| formula | case | method | result |
|---|---|---|---|
| O2 adsorbed on hydroxylated α-Al2O3(1-102), with 4.1 terminal OH and 4.1 bridging OH per nm² | coverage 0.82 per nm², intact | r2SCAN+rVV10 | deformation energy of the surface 0.04 eV; deformation energy of the adsorbate 0.00 eV; interaction energy of the deformed adsorbate and surface -0.29 eV; nonlocal dispersion term of the adsorption energy -0.15 eV; zero-point energy change on adsorption 0.03 eV; highest harmonic wavenumber of the adsorbate 1581 cm-1 |
| acetic acid adsorbed on Ge(111), with one Cl on each top Ge atom | coverage 0.80 per nm², intact | r2SCAN+rVV10 | deformation energy of the surface 0.00 eV; deformation energy of the adsorbate 0.00 eV; interaction energy of the deformed adsorbate and surface -0.25 eV; nonlocal dispersion term of the adsorption energy -0.15 eV |